- CsNb2S4 (P-6m2): r²SCAN density 4.27 g/cm³, energy above competing phases 12 meV/atom, cohesive energy 5.07 eV/atom, states at Fermi level 0.26 per eV per atom
- LiMg6Zn2ScO10 (C2/m): r²SCAN density 4.26 g/cm³